Calculated properties

- amorphous O-In-Ga-Zn (14.3 at.% In, 14.3 at.% Ga and 14.3 at.% Zn, balance O), C_i defect, site-averaged, EF at VBM, referenced to graphite: r2SCAN (remark: the same calculation in HSE06 failed its lab check; a learned potential made the glass) formation energy for q = +2 -0.95 eV, formation energy for q = 0 3.04 eV, formation energy for q = -2 8.29 eV
- glassy Ge29Si13Sb19Se39: r2SCAN+rVV10 (remark: a learned potential made the glass; this method failed its lab check; its conductivities tend to be low) thermal conductivity (Allen-Feldman, 300 K) 0.165 W/(m·K), thermal diffusivity at 300 K 0.121 mm²/s
- glassy P13Te76Se11: r2SCAN+rVV10 (remark: a learned potential made the glass; this method failed its lab check; its conductivities tend to be low) thermal conductivity at 100 K from Allen-Feldman theory 0.131 W/(m·K), thermal conductivity at 150 K from Allen-Feldman theory 0.135 W/(m·K), thermal conductivity at 200 K from Allen-Feldman theory 0.136 W/(m·K), thermal conductivity at 250 K from Allen-Feldman theory 0.137 W/(m·K), thermal conductivity at 400 K from Allen-Feldman theory 0.138 W/(m·K), thermal conductivity at 500 K from Allen-Feldman theory 0.138 W/(m·K)
- glassy Si0.87Ca0.13O0.478N0.928: r2SCAN+rVV10 (remark: a learned potential made the glass; this method failed its lab check; its conductivities tend to be low) thermal conductivity (Allen-Feldman, 300 K) 1.10 W/(m·K), thermal diffusivity at 300 K 0.561 mm²/s